According to rev-vdW-DF2, the C_Se/V_Se complex (vacancy on the opposite side of the layer) in free-standing monolayer 2H-MoSe2 (remark: not checked against measurements) has a formation energy when neutral (from graphite and solid Se) of 4.59 eV.
At the HSE06 level, in-plane Se_S + V_S pair in a suspended 2H-MoS2 monolayer (remark: a lower bound, as the guest's own compounds aren't counted; not checked against measurements) shows an E_form (neutral, Mo-rich, solid Se reservoir) of 0.28 eV and an E_form (neutral, S-rich, solid Se reservoir) of 3.21 eV.
At the HSE06 level, CF on S's site in free-standing monolayer 2H-WS2 (remark: not checked against measurements) shows a formation energy when neutral (from graphite, F2 gas and α-S) of 0.91 eV.
At the HSE06 level, As on Se's site in free-standing monolayer PdSe2 (pentagonal) (remark: a hybrid suits the metal reservoir poorly; a lower bound, as the guest's own compounds aren't counted; not checked against measurements) shows an E_form (neutral, Se-rich, solid As reservoir) of 0.77 eV and an E_form (neutral, Pd-rich, solid As reservoir) of 0.12 eV.
At the rev-vdW-DF2 level, a free-standing 1T-SnS2 monolayer with one Sn atom replaced by vanadium (remark: not checked against measurements) shows a ΔEf(D⁰) with bcc V and α-Sn reservoirs of -0.62 eV.
At the r2SCAN+rVV10 level, Ti substituting for W in an isolated 2H-WSe2 monolayer biaxially compressed by 2% (remark: not checked against measurements) shows an E^f[D^0] with hcp Ti and bcc W as reservoirs of -0.68 eV.
According to rev-vdW-DF2, Co-for-B substitution in a suspended h-BN monolayer (remark: depends on the cell's size; a lower bound, as the guest's own compounds aren't counted; not checked against measurements) has a B-rich formation energy for charge state q = 0, with cobalt supplied from its hcp metal of 6.23 eV and a N-rich formation energy for charge state q = 0, with cobalt supplied from its hcp metal of 3.68 eV.